{"compound": "DyBa2SbO6", "space_group": "Fm-3m", "system": "121Sb Mössbauer resonance", "method": "DFT (r2SCAN)", "Sb Mössbauer isomer shift with respect to InSb [mm/s]": 8.40, "quadrupolar coupling constant at the Sb nucleus [mm/s]": 0.00}
{"compound": "Rh5Ca2B2Sb", "space_group": "P4/mbm", "system": "121Sb Mössbauer resonance", "method": "DFT (r2SCAN)", "Sb Mössbauer isomer shift with respect to InSb [mm/s]": 2.34, "quadrupolar coupling constant at the Sb nucleus [mm/s]": -10.13, "principal component of the electric field gradient at the antimony site [×10²¹ V/m²]": 23.1, "Sb-site field-gradient asymmetry parameter": 0.00}
{"compound": "RbSbH2Br8", "space_group": "P-1", "system": "121Sb Mössbauer resonance", "method": "r²SCAN+rVV10", "Sb Mössbauer isomer shift with respect to InSb [mm/s]": 2.74, "quadrupolar coupling constant at the Sb nucleus [mm/s]": -1.19, "principal component of the electric field gradient at the antimony site [×10²¹ V/m²]": 2.72, "Sb-site field-gradient asymmetry parameter": 0.52}
{"compound": "Sn2AgSb", "space_group": "R-3m", "system": "121Sb Mössbauer resonance", "method": "r²SCAN+rVV10", "Sb Mössbauer isomer shift with respect to InSb [mm/s]": -1.36, "quadrupolar coupling constant at the Sb nucleus [mm/s]": -2.04, "principal component of the electric field gradient at the antimony site [×10²¹ V/m²]": 4.65, "Sb-site field-gradient asymmetry parameter": 0.00}
{"compound": "AlZr6Sb2", "space_group": "P-62m", "system": "121Sb Mössbauer resonance", "method": "DFT (r2SCAN)", "Sb Mössbauer isomer shift with respect to InSb [mm/s]": 2.22, "quadrupolar coupling constant at the Sb nucleus [mm/s]": -1.71, "principal component of the electric field gradient at the antimony site [×10²¹ V/m²]": 3.91, "Sb-site field-gradient asymmetry parameter": 0.00}
{"compound": "CdPt5Sb", "space_group": "P4/mmm", "system": "121Sb Mössbauer resonance", "method": "DFT (r2SCAN)", "Sb Mössbauer isomer shift with respect to InSb [mm/s]": 2.69, "quadrupolar coupling constant at the Sb nucleus [mm/s]": 0.87, "principal component of the electric field gradient at the antimony site [×10²¹ V/m²]": -1.98, "Sb-site field-gradient asymmetry parameter": 0.00}
{"compound": "SnMnSb", "space_group": "Fmmm", "system": "121Sb Mössbauer resonance", "method": "DFT (r2SCAN)", "Sb Mössbauer isomer shift with respect to InSb [mm/s]": -1.87, "quadrupolar coupling constant at the Sb nucleus [mm/s]": 5.36, "principal component of the electric field gradient at the antimony site [×10²¹ V/m²]": -12.2, "Sb-site field-gradient asymmetry parameter": 0.72}
{"compound": "copper antimony diselenide", "space_group": "Pm", "system": "121Sb Mössbauer resonance", "method": "r²SCAN+rVV10", "Sb Mössbauer isomer shift with respect to InSb [mm/s]": -4.85, "quadrupolar coupling constant at the Sb nucleus [mm/s]": 9.10, "principal component of the electric field gradient at the antimony site [×10²¹ V/m²]": -20.8, "Sb-site field-gradient asymmetry parameter": 0.25}
{"compound": "Pb4LuSb3O13", "space_group": "R3m", "system": "121Sb Mössbauer spectrum", "method": "DFT (r2SCAN)", "Sb Mössbauer isomer shift with respect to InSb [mm/s]": 8.21, "quadrupolar coupling constant at the Sb nucleus [mm/s]": 5.81, "principal component of the electric field gradient at the antimony site [×10²¹ V/m²]": -13.2, "Sb-site field-gradient asymmetry parameter": 0.00}
{"compound": "Ba2InSbAs", "space_group": "P21/m", "system": "121Sb Mössbauer spectrum", "method": "r²SCAN+rVV10", "Sb Mössbauer isomer shift with respect to InSb [mm/s]": 0.32, "quadrupolar coupling constant at the Sb nucleus [mm/s]": 7.60, "principal component of the electric field gradient at the antimony site [×10²¹ V/m²]": -17.3, "Sb-site field-gradient asymmetry parameter": 0.67}
{"compound": "Ca2SnSbN", "space_group": "P4/mmm", "system": "121Sb Mössbauer spectrum", "method": "DFT (r2SCAN)", "Sb Mössbauer isomer shift with respect to InSb [mm/s]": 0.00, "quadrupolar coupling constant at the Sb nucleus [mm/s]": 9.44, "principal component of the electric field gradient at the antimony site [×10²¹ V/m²]": -21.5, "Sb-site field-gradient asymmetry parameter": 0.00}
{"compound": "BiZrHfSb", "space_group": "P-6m2", "system": "121Sb Mössbauer resonance", "method": "r²SCAN+rVV10", "Sb Mössbauer isomer shift with respect to InSb [mm/s]": 1.96, "quadrupolar coupling constant at the Sb nucleus [mm/s]": -1.50, "principal component of the electric field gradient at the antimony site [×10²¹ V/m²]": 3.41, "Sb-site field-gradient asymmetry parameter": 0.00}